scission of the Si-N bond of Si(NH2)2(OH)-NHSiH3 (a Si3N4 model cluster) by H2F3⁻ in aqueous solution, plus 3 explicit H2O, etchant conc. 1 M, proceeding associatively on a path other than the lowest found / LC-ωPBE-D3(BJ)/SMD//B3LYP-D4 (remark: this method missed its lab check; ωB97M-V's Si-N barriers are far below those from measured etch rates) / Gibbs free energy of activation ΔG‡ at 25 °C for the greatest climb from the reactants or any previously reached minimum 50.8 kJ/mol
hcp Ru(0001) / 7 atomic planes of Ta-terminated rock-salt TaN(111) / fcc Cu(111) junction, bottom-up layer order, 12:9:13 surface meshes in the common cell, largest strain 1.4%, in-plane misorientation of close-packed rows 30° between layers 1 and 2 and 14° between layers 2 and 3 / DFT-r2SCAN (remark: an idealized interface; a lower structure may exist) / upper-interface interlayer spacing, TaN–Cu 2.19 Å / minimum N-Cu distance at the interface between the TaN and the upper Cu 3.40 Å / minimum Ta-Cu distance at the interface between the TaN and the upper Cu 2.46 Å
otherwise clean Si(001)-2×1, strained by +1.5% in its plane, reaction PH2* → PH* + H* (decomposition of an adsorbed fragment; the group's H moves to a surface Si atom that is two bonds from its site, and its P atom bonds to a surface Si atom that is bonded to its site) at the two atoms of one dimer (Si-PH2 and Si-H), 2.44 nm² cell / r²SCAN+rVV10 (remark: a bare dimer is flat rather than buckled in some state; on this stretched face a flat dimer may be lower) / H-Si bond length of the newly formed bond in the product 1.49 Å / P-Si bond length of the newly formed bond in the product 2.28 Å
gaseous IrO2(OH)⁺, doublet, cation of: hydroxodioxoiridium / ωB97X-D3(BJ) / shortest center-to-ligand Ir-O distance 1.655 Å / longest Ir(center)–O(ligand) distance 1.802 Å / θ_min(O–Ir–O) 117 degrees / widest O–Ir–O angle 124 degrees
cristobalite-like GeSe2 in I-42d, substitutional F impurity at the Se site, best-case growth conditions for incorporation, μ_F = -3.32 eV and μ_Se = -0.42 eV with the elemental standard states as zero / r²SCAN+rVV10 with HSE06 band edges (remark: not checked against measurements) / energy of formation for net charge +1 with the electron chemical potential at the VBM 0.26 eV / energy of formation for net charge -1 with the electron chemical potential at the VBM 2.36 eV
In-Ga-O in the amorphous phase (In:Ga at. ratio 3:1), O atom (bonded to 4 In at 2.14 to 2.21 Å), pristine, quenched model 2 / r²SCAN with semicore states (remark: such values missed their lab check; a learned potential made the glass; the sign means little, as η is near 1) / C_Q (e²qQ/h) of ¹⁷O 2.13 MHz
4-layer stack of H-MoTe2 in AbA BaB AcA CaC stacking, bottom-up stacking notation, uppercase anions / rev-vdW-DF2 with spin-orbit coupling (remark: not checked against measurements) / CBM weight on layer 1 from the bottom 23 % / CBM weight on layer 2 from the bottom 43 % / CBM weight on layer 3 from the bottom 24 % / CBM weight on layer 4 from the bottom 9 %
the Σ3 (441)/(225)[1-10] asymmetric tilt grain boundary in fcc Ir / DFT-PBEsol (remark: the same calculation in r2SCAN missed its lab check) / EGB 0.984 J m-2
amorphous Si3N4 bearing 4.3 NH2 groups and 4.3 NH groups per square nanometer, surface N atom (bonded to 3 Si; 3.6 Å below the adsorbate-free surface's top heavy atom) beside reacted MeSO3H (split into CH3O3S (on Si) and H (on N)), areal coverage of 0.86 per square nanometer / HSE06 ΔSCF on r²SCAN+rVV10 geometries (remark: its lab check passed, but had no case like this; one small patch, and a learned potential made the glass; the surface is metastable, as it has a lower form; other products may be lower) / N 1s BE (vs. E_vac of the adsorbate-free surface, one-point calibration to experiment) 401.24 eV / nitrogen 1s core-electron binding energy shift (ΔCEBE) from the same level in the substrate 0.17 eV
reaction PF2Cl(g) + e⁻ → PF2⁺(g) + Cl⁻(g) + e⁻ / B2GP-PLYP-D3(BJ)//ωB97X-D3(BJ) (remark: not checked against measurements) / 0 K thermochemical limit for the reaction 8.94 eV
amorphous HfO2 with 6.7 OH per nm², surface Hf atom (bonded to 6 O, and to Cl of the adsorbate; 1.4 Å below the adsorbate-free surface's top heavy atom) beside reacted HCl (split into Cl (on Hf) and H (on O)), coverage 0.84 per nm² / r²SCAN ΔSCF on r²SCAN+rVV10 geometries (remark: its lab check passed, but had no case like this; one small patch, and a learned potential made the glass; other products may be lower; less sure for a transition metal in a compound) / hafnium 4f7/2 core-electron binding energy shift (ΔCEBE) from the same level in the substrate 1.00 eV / Hf 4f7/2 XPS shift due to initial-state effects, measured from the substrate's own peak 0.73 eV / Hf 4f7/2 core-level shift from the substrate line (final-state part only) 0.27 eV
CH3N(CH2)CH2CH2N(CH3)CH3 adsorbed on Al/Co-terminated CoAl(110) / rev-vdW-DF2 (remark: this method missed its lab check) / E_form (ref. CH4(g), NH3(g), H2(g)) 4.70 eV